DFT results

- Mo(110)-(2×1)-O (0.5 ML, threefold hollow sites) after adsorption of 14.3 Cl atoms/nm², reaction Cl(g) → Cl(surface), 1.12 nm^2 surface supercell: rev-vdW-DF2//r²SCAN+rVV10 (remark: r2SCAN+rVV10 missed its lab check; a rebuilt layer, which a real surface needn't reach) coverage-averaged reaction energy, 0 → this coverage -2.85 eV
- Cl-terminated Si(111) (one Cl per top Si atom) with 5.2 Cl per nm² additionally adsorbed, reaction Cl(g) → Cl(surface), 1.15 nm^2 surface supercell: r²SCAN+rVV10 (remark: this method missed its lab check on metals; a rebuilt layer, which a real surface needn't reach) coverage-averaged reaction energy, 0 → this coverage -2.46 eV